First-principles data

ωB97X-D3(BJ) gives the gas-phase abstraction Sb(N(CH3)2)3 + OH → Sb(CH3NCH2)(N(CH3)2)2 + H2O a Hirshfeld partial charge on the Sb atom of the first product of 0.47 e, an interatomic distance R(O-H) of the newly created bond in the second product of 0.96 Å, an O-H Mayer BO (bond formed, product 2) of 1.00 and a charge on the oxygen centre in the second product by Hirshfeld partitioning of -0.33 e.